Simulation summary

N12 gives a two-dimensional (2D) nanosheet of Sn4PtS10 in C2/m (2 layers) an ionization potential of 6.35 eV.
PET-OMat-S (machine-learned potential) predicts that MoWCl6Br2 in Imm2 (remark: doubtful: it includes the strain energy of another functional's geometry) has a formation energy of -0.97 eV per atom.
HISS+SOC gives Cd2HgO3 in Imm2 a mean electron effective mass of 0.16 electron masses.
DFT (LDA) gives the (110) surface of HfPdAgIn in F-43m (11.6 Å film) a work function of 4.60 eV.
HSE06+D3 gives a two-dimensional (2D) nanosheet of TlOCl in Pmmn (1 layer) an ionization potential of 8.37 eV.
DFT-PBEsol gives GaAl3AsP2Bi in Cm a volume of 23.5 Å³ per atom.
Stillinger-Weber (force field) gives the (11-20) surface of ordered Cd0.8Hg0.2Se in R3m (8.6 Å film) a surface energy of 0.73 J/m².
DFT (r2SCAN) predicts that cadmium replacing gallium in MoMnGaC in P-3m1 (1 in 8) has a substitution energy of 0.83 eV.
BLYP gives ZrSnSiGeO8 in I-4m2 a volume of 12.2 Å³ per atom.
mBEEF gives bromine replacing chlorine (3-fold site) in Y2NCl3 in Pbcn (1 in 12) (remark: doubtful: it includes the strain energy of another functional's geometry) a substitution energy of 0.70 eV.
DFT (r2SCAN) gives the (010) surface of Ti4Fe2As3 in Amm2 (11.1 Å film) (remark: doubtful) a surface energy of 1.71 J/m².
EV93 gives Tl3AgH4 in Imm2 an onset of strong absorption (10 per μm) of 1.856 eV, a reflectance at 589 nm of 43.62 %, a refractive index at 589 nm of 4.380, an extinction coefficient at 589 nm of 1.461, a refractive index at 193 nm of 1.207 and an extinction coefficient at 193 nm of 1.747.
DFT (r2SCAN) predicts that Ir4Pt4Cu5Ni in P1 has a volume of 13.5 Å³ per atom.
DFT (r2SCAN) predicts that the (001) surface of Au8In2Ge in Immm (5.9 Å film) has a mean distance to the nearest neighbour of 2.761 Å, a distance between the film's outermost nuclei of 4.416 Å and a shortest distance between two atoms of 2.677 Å.
rMS-RPBEl predicts that antimony replacing selenium (site 4 of 4) in BeZn3Se4 in R3m (1 in 16) (remark: doubtful: the moment doesn't fit the electron count, so bands are partly filled on this k-mesh) has a net spin moment of the cell of 0.556 μB and a largest spin moment on one atom of 0.130 μB.
vdW-DF2 predicts that lithium replacing gallium (site 3 of 3) in Y4ZnGa3 in Pmm2 (1 in 12) has a density of states within about 0.4 eV of the Fermi level of 1.068 states/eV per atom.